Simulation summary

HSE06 on r²SCAN geometries gives an O atom (neighbours Ga at 1.80 Å (which has 4 O), Zn at 1.91 Å (4 O), In at 2.21 Å (5 O); 3.5 Å from the defect) at an O vacancy holding one H (charge -1; as H on metal; the missing O was bonded to 2 In and 1 Ga; nearest metals Ga at 1.5 Å, In at 1.8 Å, In at 2.3 Å, Zn at 3.1 Å and Zn at 3.2 Å) in amorphous InGaZnO4 quenched at 3 K/ps (remark: such values missed their lab check; a learned potential made the glass; it may ionize in a larger cell; metals trap two of the electrons, and in HSE06 such forms are almost never as stable as charge +1; the sign means little, as η is near 1) a nuclear quadrupole coupling constant C_Q of ¹⁷O of 4.89 MHz and a ηQ of 0.89.
HSE06 on r²SCAN geometries gives an O atom (bonded to 4 In at 2.10 to 2.22 Å) in In2O3 in the amorphous phase (defect-free quenched configuration #2) (remark: such values missed their lab check; a learned potential made the glass) a nuclear quadrupole coupling constant C_Q of ¹⁷O of -1.02 MHz.
r²SCAN gives an O atom (bonded to 2 In and 2 Zn; 1.69 Å from the defect) at interstitial H (charge -1; as a hydroxyl; nearest metals In at 2.3 Å, Zn at 2.4 Å, In at 2.5 Å, Zn at 2.5 Å and In at 2.7 Å) in amorphous oxide with a metal composition of In:Ga:Zn = 4:1:1 (remark: such values missed their lab check; a learned potential made the glass; it may ionize in a larger cell; metals trap two of the electrons, and in HSE06 such forms are almost never as stable as charge +1) a nuclear quadrupole coupling constant C_Q of ¹⁷O of -2.21 MHz and a ηQ of 0.80.
r²SCAN predicts that an O atom (bonded to 3 Ga at 1.84 to 1.95 Å) (the higher in coupling of 2 such) in a-InGaO (In:Ga = 1:5) (defect-free quenched configuration #2) (remark: such values missed their lab check; a learned potential made the glass) has a nuclear quadrupole coupling constant C_Q of ¹⁷O of 4.99 MHz and a ηQ of 0.13.
r²SCAN predicts that an O atom (bonded to 1 In and 2 Ga; 3.23 Å from the defect) at interstitial H (charge -1; as a hydroxyl; nearest metals Ga at 2.7 Å, Zn at 2.7 Å, In at 2.9 Å, In at 2.9 Å and In at 3.1 Å) in amorphous In-Ga-Zn oxide (In:Ga:Zn = 2:2:1) (remark: such values missed their lab check; a learned potential made the glass; metals trap two of the electrons, and in HSE06 such forms are almost never as stable as charge +1) has a nuclear quadrupole coupling constant C_Q of ¹⁷O of 5.39 MHz and a ηQ of 0.38.
HSE06 on r²SCAN geometries predicts that an O atom (bonded to 5 Zn; 3.59 Å from the defect) at interstitial H (charge +1; as a hydroxyl; nearest metals Zn at 2.4 Å, Zn at 2.6 Å, Zn at 2.6 Å, Zn at 2.6 Å and Zn at 2.7 Å) in a-InZnO (In:Zn = 1:2) (remark: such values missed their lab check; a learned potential made the glass; the structure isn't a minimum in HSE06) has a nuclear quadrupole coupling constant C_Q of ¹⁷O of 1.91 MHz.
HSE06 on r²SCAN geometries gives an O atom (bonded to 2 In and 1 Ga at 1.83 to 2.24 Å) in a-InGaO (In:Ga = 1:1) (defect-free quenched configuration #4) (remark: such values missed their lab check; a learned potential made the glass) a nuclear quadrupole coupling constant C_Q of ¹⁷O of 3.93 MHz.
LAK on r²SCAN geometries gives an O atom (bonded to 3 In; 1.64 Å from the defect) at interstitial H (charge +1; as a hydroxyl; nearest metals In at 2.7 Å, In at 2.7 Å, In at 2.8 Å, In at 2.8 Å and In at 2.9 Å) in amorphous oxide with a metal composition of In:Ga:Zn = 10:1:1 (remark: such values missed their lab check; a learned potential made the glass) a nuclear quadrupole coupling constant C_Q of ¹⁷O of 3.76 MHz.